Simulation summary

[r2SCAN] CsI6RbSn (F-43m): volume = 45.4 Å³ per atom